Simulation summary

- monoclinic KAgCrCl₆ (No. 5): r²SCAN+U+rVV10 electron density-of-states effective mass 15 m_0, effective density of states in the conduction band at 300 K 1.4e+21 per cm³, energy difference from the first conduction band to the next with the same spin 0.00 eV, hole effective mass m_p* 17 m_0, density-of-states mass m_d* for holes 9.4 m_0, N_v at 300 K 7.2e+20 per cm³
- Sr3Al2TiO8 (P-3m1): r2SCAN electron density-of-states effective mass 12 m_0, effective density of states in the conduction band at 300 K 1e+21 per cm³, energy distance from the lowest conduction band to the next 0.00 eV, hole effective mass m_p* 4.7 m_0, density-of-states mass m_d* for holes 6.9 m_0, N_v at 300 K 4.6e+20 per cm³
- orthorhombic ZrSnS₃ (No. 62): r²SCAN+rVV10 electron density-of-states effective mass 2.8 m_0, effective density of states in the conduction band at 300 K 1.2e+20 per cm³, energy distance from the lowest conduction band to the next 0.00 eV, hole effective mass m_p* 0.83 m_0, density-of-states mass m_d* for holes 1.2 m_0, N_v at 300 K 3.5e+19 per cm³
- monoclinic KTl₂USe₄ (No. 10): r²SCAN+rVV10 electron density-of-states effective mass 10 m_0, effective density of states in the conduction band at 300 K 8.1e+20 per cm³, energy difference from the first conduction band to the next with the same spin 0.00 eV, hole effective mass m_p* 1.2 m_0, density-of-states mass m_d* for holes 1.8 m_0, N_v at 300 K 5.8e+19 per cm³
- tetragonal Zn₃Ga₂Cr₁₂Se₂₄ (No. 119): r2SCAN electron density-of-states effective mass 0.14 m_0, effective density of states in the conduction band at 300 K 1.3e+18 per cm³, energy difference from the first conduction band to the next with the same spin 0.75 eV, E_CBM(opposite spin) − E_CBM 0.43 eV, hole effective mass m_p* 6.0 m_0, density-of-states mass m_d* for holes 5.3 m_0
- monoclinic Ga₃AsTe₂Se (No. 8): r²SCAN+rVV10 electron density-of-states effective mass 0.14 m_0, effective density of states in the conduction band at 300 K 1.4e+18 per cm³, energy distance from the lowest conduction band to the next 0.65 eV, hole effective mass m_p* 0.50 m_0, density-of-states mass m_d* for holes 1.1 m_0, N_v at 300 K 2.8e+19 per cm³
- orthorhombic SrCuCmSe₃ (No. 63): r²SCAN+rVV10 electron density-of-states effective mass 0.78 m_0, effective density of states in the conduction band at 300 K 1.7e+19 per cm³, energy difference from the first conduction band to the next with the same spin 0.30 eV, hole effective mass m_p* 1.2 m_0, density-of-states mass m_d* for holes 1.6 m_0, N_v at 300 K 5.3e+19 per cm³
- hexagonal CuRhO₂ (No. 194): r2SCAN electron density-of-states effective mass 2.1 m_0, effective density of states in the conduction band at 300 K 7.5e+19 per cm³, energy distance from the lowest conduction band to the next 0.83 eV, hole effective mass m_p* 2.4 m_0, density-of-states mass m_d* for holes 6.1 m_0, N_v at 300 K 3.8e+20 per cm³
- orthorhombic LiCoPtS₄ (No. 74): r2SCAN electron density-of-states effective mass 1.1 m_0, effective density of states in the conduction band at 300 K 3.1e+19 per cm³, energy distance from the lowest conduction band to the next 0.00 eV, hole effective mass m_p* 3.0 m_0, density-of-states mass m_d* for holes 9.2 m_0, N_v at 300 K 6.9e+20 per cm³
- orthorhombic BeBr₂·H₂O (No. 36): r²SCAN+rVV10 electron density-of-states effective mass 0.40 m_0, effective density of states in the conduction band at 300 K 6.4e+18 per cm³, energy distance from the lowest conduction band to the next 0.69 eV, hole effective mass m_p* 1.5 m_0, density-of-states mass m_d* for holes 1.5 m_0, N_v at 300 K 4.7e+19 per cm³
- Rb3La2HoTe6 (C2/m): r²SCAN+rVV10 electron density-of-states effective mass 1.4 m_0, effective density of states in the conduction band at 300 K 4.3e+19 per cm³, energy distance from the lowest conduction band to the next 0.14 eV, hole effective mass m_p* 0.71 m_0, density-of-states mass m_d* for holes 1.3 m_0, N_v at 300 K 3.7e+19 per cm³
- monoclinic Ca₂(SO₄)(OH)₂ (No. 15): r2SCAN electron density-of-states effective mass 0.54 m_0, effective density of states in the conduction band at 300 K 9.9e+18 per cm³, energy distance from the lowest conduction band to the next 1.46 eV, hole effective mass m_p* 7.0 m_0, density-of-states mass m_d* for holes 9.0 m_0, N_v at 300 K 6.8e+20 per cm³
- Na2Cd(PO4)F (Pnma): r2SCAN electron density-of-states effective mass 0.49 m_0, effective density of states in the conduction band at 300 K 8.5e+18 per cm³, energy distance from the lowest conduction band to the next 0.79 eV, hole effective mass m_p* 2.2 m_0, density-of-states mass m_d* for holes 5.2 m_0, N_v at 300 K 3e+20 per cm³
- trigonal FrNaHgF₆ (No. 149): r2SCAN electron density-of-states effective mass 16 m_0, effective density of states in the conduction band at 300 K 1.6e+21 per cm³, energy difference from the first conduction band to the next with the same spin 0.00 eV, hole effective mass m_p* 45 m_0, density-of-states mass m_d* for holes 20 m_0, N_v at 300 K 2.2e+21 per cm³
- Fe2I5Br (P1): r²SCAN+U+rVV10 electron density-of-states effective mass 7.7 m_0, effective density of states in the conduction band at 300 K 5.4e+20 per cm³, energy difference from the first conduction band to the next with the same spin 0.12 eV, hole effective mass m_p* 2.1 m_0, density-of-states mass m_d* for holes 3.1 m_0, N_v at 300 K 1.4e+20 per cm³
- trigonal CsRb₂Bi₂Cl₉ (No. 164): r²SCAN+rVV10 electron density-of-states effective mass 1.3 m_0, effective density of states in the conduction band at 300 K 3.6e+19 per cm³, energy distance from the lowest conduction band to the next 0.00 eV, hole effective mass m_p* 1.2 m_0, density-of-states mass m_d* for holes 2.2 m_0, N_v at 300 K 8.3e+19 per cm³